Computed values

ordered HfS$_{0.5}$SeTe$_{0.5}$ [P3m1, no. 156], lattice fixed to that of Ge$_2$SSe$_2$Te / rVV10 / minimum optical phonon frequency ω$_{min}$ at the Γ point (imaginary modes negative): 23.65 cm^-1